Computed values

A surface Co atom (bonded to 3 H and 9 Co; level with the surface's top heavy atom; one of 16 alike) of Co(0001), with a full layer of H in fcc hollows was studied in PBEsol ΔSCF on r2SCAN+rVV10 geometries (remark: its calibration, in a metal, may not carry over; about the mean of a spin-split line), where its Co 2p3/2 binding energy (referenced to the Fermi level, calibrated to one measured line) equals 778.29 eV.
Within RPBE ΔSCF on r2SCAN+rVV10 geometries, a Co atom (bonded to 4 C, and to N and Ti of the surface) of intact adsorbed CoCp(CO)2 on pristine TiN (100) facet (θ = 0.86 nm⁻²) (remark: its lab check passed, but had no case like this; partly dissociated, with a bond stretched by over 18%; its calibration, in a metal, may not carry over; less sure for a transition metal in a compound) is found to have a Co 2p3/2 binding energy (referenced to the Fermi level, calibrated to one measured line) of 779.35 eV.
A surface Co atom (bonded to 7 Si, and to C of the adsorbate; 0.3 Å below the adsorbate-free surface's top heavy atom) beside reacted Co(CO)3(NO) (split into C2CoNO3 (on Co and Si) and CO (on Co)) on bare CoSi2(111), ending in a Si-Co-Si trilayer (coverage 0.91 per nm²) was studied in r2SCAN ΔSCF on r2SCAN+rVV10 geometries (remark: its lab check passed, but had no case like this; its calibration, in a metal, may not carry over; other products may be lower), where its Co 2p3/2 binding energy (referenced to the Fermi level, calibrated to one measured line) equals 779.08 eV.
Within PBEsol ΔSCF on r2SCAN+rVV10 geometries, a Co atom (bonded to H, 5 C and Co) of intact adsorbed dicobalt hexacarbonyl tert-butylacetylene on Ir(111), with a quarter layer of O in fcc hollows (2×2) (coverage 0.98 per nm²) (remark: its lab check passed, but had no case like this; its calibration, in a metal, may not carry over; at best metastable, as a reacted form is lower; less sure for a transition metal in a compound) is found to have a Co 2p3/2 binding energy (referenced to the Fermi level, calibrated to one measured line) of 780.33 eV.
A Co atom (bonded to 7 C, and to Si and Ti of the surface) of intact adsorbed CoCp(CO)2 on clean C54 TiSi₂(001) surface (θ = 0.64 nm⁻²) was studied in r2SCAN ΔSCF on r2SCAN+rVV10 geometries (remark: its lab check passed, but had no case like this; the thin slab distorts; the surface is metastable, as it has a lower form; its calibration, in a metal, may not carry over; at best metastable, as a reacted form is lower; a bond of the surface opens; less sure for a transition metal in a compound), where its Co 2p3/2 binding energy (referenced to the Fermi level, calibrated to one measured line) equals 779.43 eV.